Simulation summary

| Compound | Symmetry | System | Functional | Remark | Result |
|---|---|---|---|---|---|
| Zn4CdS4Te | R3m | - | MACE-MPA-0 (machine-learned potential) | - | lowest zone-center optical phonon frequency (negative if imaginary) 30.55 1/cm |
| VTiCN | R3m | neutral H in an interstitial position, 28-atom host supercell | DFT-PBE | - | maximum displacement of a host atom from its unrelaxed position 0.195 Å |
| ordered Sn0.5Ge0.5 | P3m1 | neutral vacancy on the Sn sublattice (site 1 of 4), in the germanium-rich limit, using a cell of 32 atoms | DFT-PBE | doubtful: it includes the strain energy of another functional's geometry | formation energy 1.44 eV |
| anatase-type SnO2 (100) surface | - | 4.0 Å thick film | DFT-r2SCAN | doubtful: it includes the strain energy of another functional's geometry | surface formation energy 1.10 J/m2 |
| ordered Sc0.8Al0.2N (010) surface | Immm | 8.9 Å thick film | HSEsol | - | calculated lowest direct bandgap 1.387 eV |
| eta2-AlCu | C2/m | (100) surface, 10.8 Å film | DFT-PBE | - | DOS within ~0.2 eV of EF 0.297 states/eV per atom |
| Al2GaScN4 | Pm | neutral H in an interstitial position, biaxial ε∥ = +3% in (010) ∥ {11-20}_hex of the parent lattice, cell size 32 atoms | DFT-r2SCAN | - | net μ_spin per cell 1 Bohr magnetons; largest local spin magnetic moment μ_spin 0.387 Bohr magnetons |
| NbTaMgO6 | P-42_1m | - | HSE06@PBE | - | calculated lowest direct bandgap 4.380 eV |
| Mo3NbS5Se3 | P3m1 | neutral vacancy on the Se sublattice (site 1 of 3), 36-atom host supercell | DFT (LDA) | - | DOS within ~0.4 eV of EF 0.258 states/eV per atom |
| Zn2GeSiN4 | Pc | - | DFT (LDA) | doubtful: it includes the strain energy of another functional's geometry | ΔEf -0.79 eV/atom |
| AlLiS2 | C2 | - | MACE-MPA-0+D3(BJ) (machine-learned potential) | - | mean atomic volume 19.2 Å³ per atom |
| VHfSe2Te2 | Pm | - | PET-OMat-S (machine-learned potential) | doubtful: it includes the strain energy of another functional's geometry | ΔEf -0.75 eV/atom |